Computed values

- TiW (P4/nmm): PET-OMAD-S (machine-learned potential) elastic modulus C$_{44}$ 53.37 GPa, Hill-averaged Poisson ratio 0.356, speed of sound (longitudinal, polycrystalline) 4.372 km s⁻¹, aggregate shear-wave velocity V$_S$ 2.065 km s⁻¹, Debye temperature derived from elastic moduli 274.9 K
- AuPd$_3$In$_2$ (Amm2): r²SCAN bulk resistivity at room temperature 10.0 μΩ·cm